Computed values

[PET-OMat-S (machine-learned potential)] NiCu2SiS3Te (#8): bulk modulus = 73 GPa
[DFT (PBEsol)] CuHgCa2P2 (#187): bulk modulus = 66 GPa
[SevenNet-l3i5 (machine-learned potential)] PbSnGeTe3 (#9): bulk modulus = 30 GPa
[DFT (PBEsol)] LaRb3Br6 (#148): bulk modulus = 11 GPa
[DFT (PBEsol)] AlIn2Sc2N5 (#166): bulk modulus = 206 GPa
[PET-OMat-S (machine-learned potential)] AlTiC2 (#123): bulk modulus = 210 GPa
[DFT (PBEsol)] Nb4AsP3 (C2): bulk modulus = 197 GPa
[DFT (PBEsol)] NiFeNbSi2 (#119): bulk modulus = 216 GPa
[hybrid DFT (HSE06)] La2AuCu (Fm-3m): bulk modulus = 60 GPa
[DFT (PBEsol)] SrCaFe4Ge4 (Cmmm): bulk modulus = 99 GPa
[DFT (PBEsol)] LuNaSb2O6 (#146) (remark: doubtful: two programs disagree under PBEsol): bulk modulus = 64 GPa
[DFT (PBEsol)] BiK2CsF6 (#146): bulk modulus = 25 GPa
[DFT (PBEsol)] Zn6InZr2 (#191): bulk modulus = 97 GPa
[DFT (PBEsol)] AuSr2 (#225): bulk modulus = 27 GPa
[PET-OMAD-S (machine-learned potential)] Mo3As2P (R32): bulk modulus = 195 GPa
[DFT (PBEsol)] Al2AuNi (#160): bulk modulus = 128 GPa